Calculated properties

DFT-r2SCAN gives Mg8SeSTe6 (No. 6) a mean interatomic distance between magnesium and its 4 nearest neighbouring atoms of 2.731 Å.
DFT-r2SCAN predicts that Ca4Mg4SeSTe6 (Pm) has a mean interatomic distance between magnesium and its 4 nearest neighbouring atoms of 2.759 Å and a mean interatomic distance between calcium and its 4 nearest neighbouring atoms of 3.028 Å.
DFT-HSE06 predicts that Cd2MgZn3S2Se4 (No. 1) has a mean interatomic distance between magnesium and its 4 nearest neighbouring atoms of 2.529 Å.
DFT-HSE06 gives Mg3Zn3S2Se2Te2 (No. 5) a mean interatomic distance between magnesium and its 4 nearest neighbouring atoms of 2.553 Å and a mean interatomic distance between zinc and its 4 nearest neighbouring atoms of 2.550 Å.
DFT-r2SCAN predicts that CaMg3Se4 (No. 8) has a mean interatomic distance between magnesium and its 4 nearest neighbouring atoms of 2.602 Å and a mean interatomic distance between calcium and its 4 nearest neighbouring atoms of 2.775 Å.
DFT-HSE06 gives MgSiP2 (Cm) a mean interatomic distance between magnesium and its 4 nearest neighbouring atoms of 2.517 Å.
DFT-r2SCAN predicts that MgZn2SSeTe (No. 1) has a mean interatomic distance between magnesium and its 4 nearest neighbouring atoms of 2.606 Å.
DFT-r2SCAN gives Mg5ZnSe6 (No. 8) a mean interatomic distance between magnesium and its 4 nearest neighbouring atoms of 2.568 Å and a mean interatomic distance between zinc and its 4 nearest neighbouring atoms of 2.494 Å.